DFT results

| compound | system | theory | remark | result |
|---|---|---|---|---|
| cleavage of the Si–N bond in the silicon nitride model cluster Si(NHSiH<sub>3</sub>)(NH<sub>2</sub>)<sub>2</sub>-NH<sub>2</sub> by aqueous OH⁻ in the presence of N(CH<sub>3</sub>)<sub>4</sub>⁺ | 3 more waters included explicitly, 1 mol dm⁻³ etchant with its components already associated, proceeds associatively | ωB97M-V/C-PCM//B3LYP-D4 | this method missed its lab check; in ωB97M-V/SMD it lies below a neighboring minimum, so is no barrier from that side | Gibbs energy of the second transition state relative to the separated reactants (H transfer, 25 °C) 41.4 kJ/mol; Gibbs energy of the third transition state relative to the separated reactants (Si-N breaks, 25 °C) 18.4 kJ/mol |
| F⁻ attack on a TaO(OH)<sub>2</sub>-OTaO(OH)<sub>2</sub> cluster representing Ta<sub>2</sub>O<sub>5</sub> with Ta–O bond rupture in aqueous medium | 1 M etchant, 2 more waters treated explicitly, bond from the metal to the incoming group forms first | ωB97M-V/SMD//B3LYP-D4 | this method missed its lab check; in ωB97M-V/SMD it lies below a neighboring minimum, so is no barrier from that side; includes the metal's uptake of water; the metal may hold too few waters; forms with a further bridge, which can be much lower, were left out | Gibbs energy of the second transition state relative to the separated reactants (Ta-O breaks, 25 °C) -55.4 kJ/mol |
| reaction of the SiGe model cluster Si(GeH<sub>3</sub>)<sub>2</sub>(OH)-GeH<sub>3</sub> with OH⁻ and N(CH<sub>3</sub>)<sub>4</sub>⁺ in water that breaks the Si–Ge bond | 3 more waters included explicitly, 1 mol dm⁻³ etchant with its components already associated, proceeds associatively | ωB97M-V/C-PCM//B3LYP-D4 | this method missed its lab check; in ωB97M-V/SMD it lies below a neighboring minimum, so is no barrier from that side; the vibrations don't confirm a saddle | Gibbs energy of the second transition state relative to the separated reactants (Si-Ge breaks, 25 °C) -10.8 kJ/mol |
| the aqueous cleavage of the Si-O bond of Si(CH3)2-O in the ring Si(CH3)2O(SiH2O) (a cluster model of a low-k organosilicate) by HF2⁻ | 3 further explicit waters, etchant at 1 mol/L, associative path | PBE0-D3(BJ)/SMD//B3LYP-D4 | this method missed its lab check; no saddle was found, so a constrained structure stands in for it | Gibbs energy of the second transition state relative to the separated reactants (Si-O breaks, 25 °C) 20.1 kJ/mol |
| Si-Br bond scission by HF in the halogen-etched Si model cluster Si(SiH<sub>3</sub>)<sub>3</sub>-Br in water | 3 additional explicit water molecules, 1 M etchant, associative mechanism | r2SCAN-D4/SMD//B3LYP-D4 | this method missed its lab check; no saddle was found, so a constrained structure stands in for it | Gibbs energy of the second transition state relative to the separated reactants (Si-Br breaks, 25 °C) 4.8 kJ/mol |
| reaction Sn(CH<sub>3</sub>)(OH)<sub>2</sub>-OSn(OH)<sub>2</sub>CH<sub>3</sub> + H<sub>3</sub>PO<sub>4</sub> (aqueous Sn–O cleavage, tin-oxo resist cluster model) | 1 M etchant, 3 more waters treated explicitly, bond from the metal to the incoming group forms first | PBE0-D3(BJ)/SMD//B3LYP-D4 | this method missed its lab check; no saddle was found, so a constrained structure stands in for it; includes the metal's uptake of water; the metal may hold too few waters; forms with a further bridge, which can be much lower, were left out | Gibbs energy of the second transition state relative to the separated reactants (Sn-O breaks, 25 °C) -25.9 kJ/mol |
| reaction SiH<sub>2</sub>(NH<sub>2</sub>)-SiH<sub>3</sub> + HF in water that cleaves the Si-Si bond (cluster model of Si-rich nitride) | 3 additional explicit water molecules, 1 M etchant, associative mechanism | LC-ωPBE-D3(BJ)/SMD//B3LYP-D4 | this method missed its lab check; in ωB97M-V/SMD it lies below a neighboring minimum, so is no barrier from that side; a structure keeps a stray imaginary mode | Gibbs energy of the second transition state relative to the separated reactants (Si-O forms, 25 °C) 6.7 kJ/mol |
| the aqueous cleavage of the Si-Ge bond of SiH2-Ge on an edge of a ten-atom cage cut from silicon and capped with H, as on a (100) face, with Si elsewhere (a cluster model of SiGe) by HF2⁻ | 3 further explicit waters, etchant at 1 mol/L, associative path | LC-ωPBE-D3(BJ)/SMD//B3LYP-D4 | this method missed its lab check; no saddle was found, so a constrained structure stands in for it | Gibbs energy of the second transition state relative to the separated reactants (Si-Ge breaks, 25 °C) 101.7 kJ/mol |
| aqueous Ge–N bond scission via acid hydrolysis with H<sub>3</sub>O⁺ in a GeF<sub>3</sub>-NH<sub>2</sub> cluster representing the oxidized surface of germanium nitride | 3 additional explicit water molecules, 1 M etchant, associative mechanism | ωB97M-V/SMD//B3LYP-D4 | this method missed its lab check; in ωB97M-V/SMD it lies below a neighboring minimum, so is no barrier from that side | Gibbs energy of the second transition state relative to the separated reactants (H transfer, 25 °C) 8.2 kJ/mol |
| the aqueous oxidation of the Si-H bond of Si(OH)-H on an edge of a ten-atom cage cut from silicon and capped with H, as on a (100) face (a cluster model of silicon) by H2O2 with HCl | 3 further explicit waters, etchant at 1 mol/L, its parts already together, multistep oxidation | LC-ωPBE-D3(BJ)/SMD//B3LYP-D4 | this method missed its lab check; in ωB97M-V/SMD it lies below a neighboring minimum, so is no barrier from that side | Gibbs energy of the second transition state relative to the separated reactants (H transfer, 25 °C) 37.3 kJ/mol |
| Zn(OH)(H<sub>2</sub>O)<sub>2</sub>-TeH + Br<sub>2</sub> reaction in water (Zn–Te bond oxidation, cluster model of ZnTe) | reactants plus 3 explicit H2O, etchant conc. 1 M, multistep oxidative route | ωB97M-V/C-PCM//B3LYP-D4 | this method missed its lab check; no saddle was found, so a constrained structure stands in for it; in ωB97M-V/SMD it lies below a neighboring minimum, so is no barrier from that side; includes the metal's uptake of water; the metal may hold too few waters | Gibbs energy of the second transition state relative to the separated reactants (Br-Br breaks, 25 °C) -88.0 kJ/mol; Gibbs energy of the third transition state relative to the separated reactants (Te-Br forms, 25 °C) -123.2 kJ/mol |
| Zn(OH)(H<sub>2</sub>O)<sub>2</sub>-SH + Br<sub>2</sub> reaction in water (Zn–S bond oxidation, cluster model of ZnS) | reactants plus 3 explicit H2O, etchant conc. 1 M, multistep oxidative route | ωB97M-V/SMD//B3LYP-D4 | this method missed its lab check; in ωB97M-V/SMD it lies below a neighboring minimum, so is no barrier from that side; includes the metal's uptake of water; the metal may hold too few waters | Gibbs energy of the second transition state relative to the separated reactants (Br-Br breaks and 2 H transfers, 25 °C) -20.8 kJ/mol |
| corner-site Si(OH)-Si bond of a Si10 cluster model of H-terminated Si(111), oxidized in water by a H<sub>2</sub>O<sub>2</sub> + NH<sub>3</sub> mixture | +3 explicit H2O, [preassociated etchant] = 1 M, stepwise oxidation | ωB97M-V/SMD//B3LYP-D4 | this method missed its lab check; no saddle was found, so a constrained structure stands in for it; in ωB97M-V/SMD it lies below a neighboring minimum, so is no barrier from that side | Gibbs energy of the second transition state relative to the separated reactants (Si-Si breaks, 25 °C) 51.7 kJ/mol |
| the aqueous cleavage of the Si-N bond of Si(SiH3)3-NHSiH3 (a cluster model of silicon-rich nitride) by HF with H3O⁺ | 3 further explicit waters, etchant at 1 mol/L, its parts already together, associative path | ωB97M-V/SMD//B3LYP-D4 | this method missed its lab check; no saddle was found, so a constrained structure stands in for it | Gibbs energy of the second transition state relative to the separated reactants (Si-N breaks, 25 °C) 3.3 kJ/mol |
| the aqueous cleavage of the Sc-O bond of ScCl2(H2O)-OSc(OH)2(H2O) (a cluster model of Sc2O3) by H3PO4 | 3 further explicit waters, etchant at 1 mol/L, a path on which the metal first binds the new group | LC-ωPBE-D3(BJ)/SMD//B3LYP-D4 | this method missed its lab check; in ωB97M-V/SMD it lies below a neighboring minimum, so is no barrier from that side; includes the metal's uptake of water; the metal may hold too few waters; forms with a further bridge, which can be much lower, were left out | Gibbs energy of the second transition state relative to the separated reactants (H transfer, 25 °C) -129.3 kJ/mol |
| aqueous Si-O scission with the HF/H<sub>3</sub>O⁺ pair as the etchant (SiH<sub>2</sub>(GeH<sub>3</sub>)-OH cluster for SiGe) | 3 more waters included explicitly, 1 mol dm⁻³ etchant with its components already associated, proceeds associatively | ωB97M-V/SMD//B3LYP-D4 | this method missed its lab check; no saddle was found, so a constrained structure stands in for it | Gibbs energy of the second transition state relative to the separated reactants (Si-O breaks, 25 °C) 9.3 kJ/mol |
| H<sub>3</sub>PO<sub>4</sub> attack on a ScF<sub>2</sub>(H<sub>2</sub>O)-OSc(OH)<sub>2</sub>(H<sub>2</sub>O) cluster representing Sc<sub>2</sub>O<sub>3</sub> with Sc–O bond rupture in aqueous medium | 1 M etchant, 3 more waters treated explicitly, bond from the metal to the incoming group forms first | ωB97M-V/SMD//B3LYP-D4 | this method missed its lab check; in ωB97M-V/SMD it lies below a neighboring minimum, so is no barrier from that side; includes the metal's uptake of water; the metal may hold too few waters; forms with a further bridge, which can be much lower, were left out | Gibbs energy of the second transition state relative to the separated reactants (H transfer, 25 °C) -131.3 kJ/mol |
| the aqueous cleavage of the Si-O bond of Si(OSiH3)(OH)2-OSiH3 (a cluster model of SiO2) by H3PO4 | 4 further explicit waters, etchant at 1 mol/L, associative path | LC-ωPBE-D3(BJ)/SMD//B3LYP-D4 | this method missed its lab check; in ωB97M-V/SMD it lies below a neighboring minimum, so is no barrier from that side | Gibbs energy of the second transition state relative to the separated reactants (H transfer, 25 °C) 62.8 kJ/mol; Gibbs energy of the third transition state relative to the separated reactants (Si-O breaks, 25 °C) 66.4 kJ/mol |
| the aqueous cleavage of the Si-Si bond of SiH(SiH3)2-SiH3 (a cluster model of silicon) by F⁻ | no further explicit waters, etchant at 1 mol/L, associative path | ωB97M-V/C-PCM//B3LYP-D4 | this method missed its lab check; no saddle was found, so a constrained structure stands in for it; with so few waters the separated reactants lie too high, so the etchant seems too reactive | Gibbs energy of the second transition state relative to the separated reactants (Si-Si breaks, 25 °C) 37.5 kJ/mol |
| Si–N bond cleavage by aqueous HF<sub>2</sub>⁻ in the silicon nitride cluster model Si(NH<sub>2</sub>)<sub>2</sub>F-NHSiH<sub>3</sub> | 6 additional explicit water molecules, 1 M etchant, associative mechanism | ωB97M-V/C-PCM//B3LYP-D4 | this method missed its lab check | Gibbs energy of the second transition state relative to the separated reactants (Si-O forms, 25 °C) 21.7 kJ/mol; Gibbs energy of the third transition state relative to the separated reactants (2 H transfers, 25 °C) 32.1 kJ/mol |
| H<sub>3</sub>PO<sub>4</sub>-assisted hydrolysis of the Ge–Ge bond in the germanium cluster model GeH(GeH<sub>3</sub>)<sub>2</sub>-GeH<sub>3</sub> in aqueous solution | 3 additional explicit water molecules, 1 M etchant, direct pathway without adduct formation | LC-ωPBE-D3(BJ)/SMD//B3LYP-D4 | this method missed its lab check; in ωB97M-V/SMD it lies below a neighboring minimum, so is no barrier from that side | Gibbs energy of the second transition state relative to the separated reactants (H transfer, 25 °C) 167.5 kJ/mol |